First-principles data

Compound, Space group, System, Method, Remark, Result
molybdenum silicide (MoSi₂), I4/mmm, "C11b structure, under a constant hydrostatic pressure of 8 GPa, in tension along [100], other stresses relaxed, stress and strain counted from the hydrostatic state", r2SCAN meta-GGA, past the first instability in r2SCAN, dilatation at 15% applied strain in tension 8.8 %; dilatation at 16% applied strain in tension 9.2 %; dilatation at 17.5% applied strain in tension 9.2 %; dilatation at 20% applied strain in tension 8.0 %
Cu, Fm-3m, "under a constant hydrostatic tension of 2 GPa, in shear on (111) along [11-2], other stresses relaxed, stress and strain counted from the hydrostatic state", r2SCAN meta-GGA, -, change in volume when sheared to 1.4% strain 0.0 %; change in volume when sheared to 3.5% strain 0.0 %; change in volume when sheared to 7% strain 0.1 %; change in volume when sheared to 10.5% strain 0.2 %; change in volume when sheared to 11.4% strain 0.2 %; change in volume when sheared to 12.2% strain 0.3 %
gallium arsenide (GaAs), F-43m, "in shear on (111) along [11-2], other stresses relaxed", r2SCAN meta-GGA, -, change in volume when sheared to 21% strain -0.8 %; change in volume when sheared to 24.5% strain -1.1 %; change in volume when sheared to 28% strain -1.6 %; change in volume when sheared to 31.5% strain -2.3 %; change in volume when sheared to 35% strain -2.9 %; change in volume when sheared to 38.5% strain -3.7 %
TiSi2, Fddd, "C54 structure, axes b < a < c, in tension along [110], other stresses relaxed", r2SCAN meta-GGA, -, dilatation at 17.5% applied strain in tension 16.6 %
aluminum nitride (AlN), P6₃mc, "ordered alloy with Sc substituting for 1 of 4 Al atoms, wurtzite structure, neutral Al3ScN4 cell of symmetry P3m1, Sc fills whole (0001) planes, in shear on (10-10) along [-12-10], other stresses relaxed", r2SCAN meta-GGA, -, change in volume when sheared to 1.4% strain 0.0 %; change in volume when sheared to 3.5% strain 0.0 %; change in volume when sheared to 7% strain -0.1 %; change in volume when sheared to 10.5% strain -0.4 %; change in volume when sheared to 14% strain -0.7 %; change in volume when sheared to 17.5% strain -1.3 %
ZrB2, P6/mmm, "AlB2-type structure, in shear on (11-20) along [0001], other stresses relaxed", r2SCAN meta-GGA, -, change in volume when sheared to 1.4% strain 0.0 %; change in volume when sheared to 3.5% strain 0.1 %; change in volume when sheared to 7% strain 0.5 %; change in volume when sheared to 10.5% strain 1.1 %; change in volume when sheared to 14% strain 2.0 %; change in volume when sheared to 17.5% strain 3.0 %
Si, Fd-3m, "in shear on (110) along [1-10], other stresses relaxed", r2SCAN meta-GGA, -, change in volume when sheared to 21% strain -1.5 %; change in volume when sheared to 24.5% strain -2.1 %; change in volume when sheared to 28% strain -3.0 %; change in volume when sheared to 31.5% strain -3.9 %; change in volume when sheared to 35% strain -5.0 %; change in volume when sheared to 38.5% strain -6.2 %
Mo, Im-3m, "in tension along [110], other stresses relaxed", r2SCAN meta-GGA, -, dilatation at 15% applied strain in tension 7.1 %; dilatation at 17.5% applied strain in tension 8.7 %; dilatation at 20% applied strain in tension 10.2 %
Ge, Fd-3m, "ordered alloy with Si substituting for 1 of 8 Ge atoms, neutral Ge7Si cell of symmetry P-43m, in tension along [111], other stresses relaxed", r2SCAN meta-GGA, -, dilatation at 1% applied strain in tension 0.7 %; dilatation at 2.5% applied strain in tension 1.9 %; dilatation at 5% applied strain in tension 3.9 %; dilatation at 7.5% applied strain in tension 5.9 %; dilatation at 10% applied strain in tension 7.9 %; dilatation at 12.5% applied strain in tension 10.3 %
BN, F-43m, "in shear on (111) along [1-10], other stresses relaxed", r2SCAN meta-GGA, -, change in volume when sheared to 1.4% strain 0.0 %; change in volume when sheared to 3.5% strain 0.0 %; change in volume when sheared to 7% strain 0.1 %; change in volume when sheared to 10.5% strain 0.2 %; change in volume when sheared to 14% strain 0.3 %; change in volume when sheared to 17.5% strain 0.5 %
CoSi2, Fm-3m, "fluorite-type structure, in biaxial tension in (111), equal strains in the plane, free along its normal", r2SCAN meta-GGA, past the first instability in r2SCAN, relative volume change at 18% biaxial strain 29.8 %; relative volume change at 20% biaxial strain 33.2 %; relative volume change at 22% biaxial strain 36.5 %; relative volume change at 24% biaxial strain 39.8 %
Ni, Fm-3m, "in tension along [110], other stresses relaxed", DFT (PBEsol), -, dilatation at 1% applied strain in tension 0.5 %; dilatation at 2.5% applied strain in tension 1.0 %; dilatation at 5% applied strain in tension 1.8 %; dilatation at 6.2% applied strain in tension 2.1 %; dilatation at 7.5% applied strain in tension 2.3 %; dilatation at 8.5% applied strain in tension 2.4 %
Fe, Im-3m, "in tension along [111], other stresses relaxed", DFT (PBEsol), -, dilatation at 1% applied strain in tension 0.5 %; dilatation at 2.5% applied strain in tension 1.2 %; dilatation at 5% applied strain in tension 2.4 %; dilatation at 7.5% applied strain in tension 3.7 %; dilatation at 10% applied strain in tension 4.9 %; dilatation at 12.5% applied strain in tension 6.3 %
SiC, P6₃mc, "4H polytype, in biaxial tension in (10-10), equal strains in the plane, free along its normal", r2SCAN meta-GGA, -, relative volume change at 0.8% biaxial strain 1.4 %; relative volume change at 2% biaxial strain 3.5 %; relative volume change at 4% biaxial strain 7.0 %; relative volume change at 6% biaxial strain 10.7 %; relative volume change at 8% biaxial strain 14.5 %; relative volume change at 10% biaxial strain 18.3 %
lithium tantalum oxide (LiTaO₃), R3c, "LiNbO3-type structure, in tension along [10-11], other stresses relaxed", r2SCAN meta-GGA, past the first instability in r2SCAN, dilatation at 15% applied strain in tension 12.3 %; dilatation at 17.5% applied strain in tension 14.5 %; dilatation at 18.9% applied strain in tension 15.7 %; dilatation at 20% applied strain in tension 16.6 %; dilatation at 21.2% applied strain in tension 17.6 %; dilatation at 22.5% applied strain in tension 18.6 %
WSi2, I4/mmm, "C11b structure, in biaxial tension in (001), equal strains in the plane, free along its normal", r2SCAN meta-GGA, -, relative volume change at 0.8% biaxial strain 1.3 %; relative volume change at 2% biaxial strain 3.4 %; relative volume change at 4% biaxial strain 6.9 %; relative volume change at 6% biaxial strain 10.6 %; relative volume change at 8% biaxial strain 14.3 %; relative volume change at 10% biaxial strain 18.1 %
Ir, Fm-3m, "in biaxial tension in (110), equal strains in the plane, free along its normal", r2SCAN meta-GGA, past the first instability in r2SCAN, relative volume change at 8% biaxial strain 12.7 %; relative volume change at 10% biaxial strain 16.1 %; relative volume change at 12% biaxial strain 19.5 %; relative volume change at 14% biaxial strain 22.7 %; relative volume change at 16% biaxial strain 25.8 %; relative volume change at 18% biaxial strain 28.7 %
In, I4/mmm, "body-centred tetragonal structure, in tension along [001], other stresses relaxed", r2SCAN meta-GGA, "in r2SCAN the structure is unstable, or nearly so, even before it's strained", dilatation at 1% applied strain in tension 0.1 %; dilatation at 2.5% applied strain in tension 0.4 %; dilatation at 5% applied strain in tension 0.9 %; dilatation at 7.5% applied strain in tension 1.7 %; dilatation at 10% applied strain in tension 2.6 %; dilatation at 12.5% applied strain in tension 3.6 %
GaN, P63mc, "ordered alloy with Al on 1 of 4 Ga sites, wurtzite structure, neutral Ga3AlN4 cell of symmetry P3m1, Al fills whole (0001) planes, in tension along [0001], other stresses relaxed", r2SCAN meta-GGA, -, dilatation at 1% applied strain in tension 0.6 %; dilatation at 2.5% applied strain in tension 1.6 %; dilatation at 5% applied strain in tension 3.3 %; dilatation at 7.5% applied strain in tension 5.3 %; dilatation at 10% applied strain in tension 7.3 %; dilatation at 12.5% applied strain in tension 9.7 %
Nb, Im-3m, "in shear on (112) along [-1-11], other stresses relaxed", r2SCAN meta-GGA, the structure may change to another form before the highest stress, change in volume when sheared to 14% strain 0.6 %; change in volume when sheared to 17.5% strain 0.8 %; change in volume when sheared to 21% strain 1.2 %; change in volume when sheared to 22.8% strain 1.3 %; change in volume when sheared to 24.5% strain 1.5 %
Si₃N₄, P6₃/m, "β-Si3N4-type structure, in tension along [10-10], other stresses relaxed", r2SCAN meta-GGA, -, dilatation at 15% applied strain in tension 7.9 %; dilatation at 17.5% applied strain in tension 9.4 %; dilatation at 20% applied strain in tension 11.1 %; dilatation at 21.2% applied strain in tension 12.1 %; dilatation at 21.6% applied strain in tension 12.4 %; dilatation at 21.9% applied strain in tension 12.7 %
indium phosphide (InP), F-43m, "in uniaxial strain normal to (110), lateral lattice held", r2SCAN meta-GGA, -, dilatation at 18% applied strain in tension 18.0 %; dilatation at 21% applied strain in tension 21.0 %; dilatation at 24% applied strain in tension 24.0 %; dilatation at 27% applied strain in tension 27.0 %; dilatation at 30% applied strain in tension 30.0 %
Ni-Al compound NiAl, Pm-3m, "under a constant hydrostatic pressure of 4 GPa, in tension along [111], other stresses relaxed, stress and strain counted from the hydrostatic state", r2SCAN meta-GGA, past the first instability in r2SCAN, dilatation at 30% applied strain in tension 15.1 %; dilatation at 32.5% applied strain in tension 16.0 %
Al, Fm-3m, "in shear on (001) along [110], other stresses relaxed", r2SCAN meta-GGA, past the first instability in r2SCAN, change in volume when sheared to 21% strain 4.1 %; change in volume when sheared to 22.5% strain 4.6 %; change in volume when sheared to 24.5% strain 5.3 %; change in volume when sheared to 28% strain 6.5 %
Au, Fm-3m, "in shear on (110) along [1-10], other stresses relaxed", r2SCAN meta-GGA, -, change in volume when sheared to 17.5% strain 0.3 %; change in volume when sheared to 21% strain 0.4 %; change in volume when sheared to 24.5% strain 0.4 %
Al-Sc compound Al₃Sc, Pm-3m, "L12 structure, in tension along [110], other stresses relaxed", r2SCAN meta-GGA, -, dilatation at 1% applied strain in tension 0.7 %; dilatation at 2.5% applied strain in tension 1.7 %; dilatation at 5% applied strain in tension 3.2 %; dilatation at 7.5% applied strain in tension 4.5 %; dilatation at 10% applied strain in tension 5.5 %; dilatation at 12.5% applied strain in tension 6.7 %
C, P6₃/mmc, "graphitic structure, in tension along [10-10], other stresses relaxed", r²SCAN+rVV10, -, dilatation at 1% applied strain in tension 0.8 %; dilatation at 2.5% applied strain in tension 2.4 %; dilatation at 5% applied strain in tension 4.7 %; dilatation at 7.5% applied strain in tension 7.3 %; dilatation at 10% applied strain in tension 9.7 %; dilatation at 12.5% applied strain in tension 12.2 %
tantalum nitride (TaN), P-6m2, "WC-type structure, in compression along [10-10], other stresses relaxed", r2SCAN meta-GGA, -, change in volume when compressed to 12% strain -6.3 %; change in volume when compressed to 14% strain -7.0 %; change in volume when compressed to 16% strain -7.4 %; change in volume when compressed to 16.6% strain -7.5 %; change in volume when compressed to 18% strain -7.4 %; change in volume when compressed to 20% strain -3.4 %
SrTiO3, Pm-3m, "cubic perovskite structure, in tension along [110], other stresses relaxed", r2SCAN meta-GGA, "in r2SCAN the structure is unstable, or nearly so, even before it's strained; run without spin, though a magnetic state lies lower at the highest stress", dilatation at 45% applied strain in tension 36.6 %; dilatation at 47.5% applied strain in tension 38.6 %; dilatation at 50% applied strain in tension 40.5 %
Pt-Al compound PtAl₂, Fm-3m, "fluorite-type structure, in tension along [100], other stresses relaxed", r2SCAN meta-GGA, -, dilatation at 1% applied strain in tension 0.2 %; dilatation at 2.5% applied strain in tension 0.5 %; dilatation at 5% applied strain in tension 1.0 %; dilatation at 7.5% applied strain in tension 1.5 %
Ti, P6₃/mmc, "in tension along [10-10], other stresses relaxed", r2SCAN meta-GGA, "in r2SCAN the structure is unstable, or nearly so, even before it's strained; run without spin, though a magnetic state lies lower at the highest stress", dilatation at 1% applied strain in tension 0.4 %; dilatation at 2.5% applied strain in tension 0.9 %; dilatation at 5% applied strain in tension 1.7 %; dilatation at 7.5% applied strain in tension 2.5 %; dilatation at 10% applied strain in tension 3.1 %; dilatation at 12.5% applied strain in tension 3.4 %
W, Im-3m, "under a constant hydrostatic tension of 2 GPa, in tension along [100], other stresses relaxed, stress and strain counted from the hydrostatic state", r2SCAN meta-GGA, -, dilatation at 1% applied strain in tension 0.5 %; dilatation at 2.5% applied strain in tension 1.2 %; dilatation at 5% applied strain in tension 2.3 %; dilatation at 7.5% applied strain in tension 3.3 %; dilatation at 10% applied strain in tension 4.2 %; dilatation at 12.5% applied strain in tension 4.7 %